Calculated properties

tetragonal ordered Hf0.25Zr0.5Ti0.25N [P4mm] by r2SCAN+SOC => calculated band gap 0.00 eV
SrNiGe2 [P2/m] by DFT-HSE06 => density of electronic states g(E) within roughly 0.4 eV on either side of the Fermi level 0.360 states/eV per atom
tetragonal ZnMg5O6 [P4/mmm], silver substituting for zinc, 1 of 4 replaced by DFT-PBEsol => calculated widest DOS gap near the Fermi level EF 1.531 eV, calculated ε(lowest unoccupied) − ε(highest occupied) 0.000 eV
monoclinic Pt2ZrS2Se4 [Cm], freestanding sheet, 1L by rVV10 => reciprocal of the direction-averaged inverse hole effective mass 0.837 m₀
orthorhombic CoNb [Pnma] by DFT-r2SCAN => density of electronic states g(E) within roughly 0.4 eV on either side of the Fermi level 0.727 states/eV per atom
tetragonal ZnZr5(110) surface [P4/mmm], 8.9 Å thick film by HSEsol => E_vac − EF 4.01 eV
CoPt2Pd2 [I4/mmm] by DFT-PBEsol => density of electronic states g(E) within roughly 0.2 eV on either side of the Fermi level 1.184 states/eV per atom, spin polarisation of the electronic states near the Fermi level -20.14 %, shear modulus (VRH average) 93.17 GPa, Young's modulus E in the Hill approximation 247.1 GPa, elastic modulus C11 426.5 GPa, elastic modulus C12 119.1 GPa
Ca2Pt3NiGe4 [P-4m2], neutral Ni-on-Pt antisite (5-fold site), 30-atom cell, from the pure elements by DFT-PBEsol => formation energy E_f 0.54 eV
CsCl-type PdMn by DFT-PBEsol => density of electronic states g(E) within roughly 0.4 eV on either side of the Fermi level 0.643 states/eV per atom, largest local spin magnetic moment μ_spin 3.845 Bohr magnetons [measured: PdMn (P4/mmm): ordered moment 4.4 μB (for Mn, neutron diffraction)]
K2Al2SeS3 [P1] by DFT-PBEsol => optical absorption threshold at 10 per micron 4.188 eV, reflectance R at λ = 589 nm 14.06 %, index of refraction at 589 nm 2.200, k (589 nm) 0.000, index of refraction at 193 nm 2.484, k (193 nm) 1.696
ZrS2Br2, chlorine substituting for bromine in a sheet, dopant: Cl, 25% by WC (remark: doubtful: the result may have an error that comes from the set-up or the analysis) => VBM depth below vacuum 6.11 eV
CaRhPtGa2 [P4/nmm], (100) surface, 6.4 Å film by r2SCAN+rVV10 (remark: doubtful) => density of electronic states g(E) within roughly 0.2 eV on either side of the Fermi level 0.354 states/eV per atom
rhombohedral InSbO3 [R-3], freestanding sheet, 3 layers thick by DFT-r2SCAN => E_vac − E_CBM 2.20 eV
rhombohedral Mo2Zr2C3(11-20) surface [R3m], 4.7 Å thick film by DFT-r2SCAN => E_vac − EF 3.34 eV
tetragonal AlPd8 [I4/mmm] by MEAM (force field) => elastic modulus C44 66.07 GPa, Poisson's ratio (Hill) 0.390, speed of sound (longitudinal, polycrystalline) 4.722 km/s, polycrystalline transverse sound velocity 2.008 km/s, elastic-constant Debye temperature TD 278.1 K
orthorhombic ordered Mg0.75Cd0.25O [Cmmm], nitrogen substituting for oxygen (next to 1 Cd and 5 Mg), 1 of 16 replaced by DFT-HSE06 => calculated widest DOS gap near the Fermi level EF 1.784 eV, calculated ε(lowest unoccupied) − ε(highest occupied) 1.784 eV, net spin magnetic moment per cell 1 Bohr magnetons, largest local spin magnetic moment μ_spin 0.620 Bohr magnetons
cubic AlAu2 [Fm-3m] by r2SCAN+SOC => density of electronic states g(E) within roughly 0.2 eV on either side of the Fermi level 0.329 states/eV per atom, Fermi-surface average of vF 12.89 10⁵ m/s
trigonal ordered HfSnS2.5Se1.5 [P3m1], chlorine substituting for sulfur (site 4 of 5), 1 of 15 replaced by mTASK (remark: doubtful) => calculated widest DOS gap near the Fermi level EF 1.163 eV
Mo3VS6Se2 [Cm], neutral Mo vacancy (next to 2 S and 4 Se), 24-atom cell, from the pure elements by rVV10 (remark: doubtful: the cell, or its vacuum, may be too small for this result) => formation energy E_f 4.72 eV
MgGa2Te4 [I-4], Br substituting for Te, 1 in 20 by DFT-HSE06 => calculated widest DOS gap near the Fermi level EF 1.678 eV, calculated ε(lowest unoccupied) − ε(highest occupied) 0.000 eV
tetragonal ZrY2As3(110) surface [I4/mmm], 11.3 Å thick film by DFT-HSE06 (remark: doubtful: it includes the strain energy of another functional's geometry) => γ_surf 0.63 J/m²
tetragonal CuCoTi [P4/nmm], zinc substituting for copper, 1 of 8 replaced by PBEsol+DMFT => largest screened d-shell local moment in the paramagnetic phase 0.330 Bohr magnetons, maximum short-time (τ = 0) d-shell moment 1.624 Bohr magnetons
orthorhombic PbBa2F6(100) surface [Immm], 6.4 Å thick film by DFT (LDA) => E_vac − E_CBM 0.93 eV
orthorhombic ordered NbPd2In0.5Ga0.5 [Pmmm], lithium substituting for palladium, 1 of 16 replaced by SOGGA (remark: doubtful: it includes the strain energy of another functional's geometry) => substitution energy 1.00 eV